Simulation summary

We ran PBEsol ΔSCF on r²SCAN geometries on Al on Ti's site next to a vacancy of O in tetragonal SrTiO3 (I4/mcm) (charge +1, on the O site with 2 Ti at 1.96 Å and 4 Sr at 2.76 Å, atom: Ti with 5 O at 1.78 to 1.93 Å, 2.1 Å from the defect) (remark: such values missed their lab check, which had only other elements) and found that its Ti 2p binding energy shift with respect to the pristine bulk is -0.28 eV.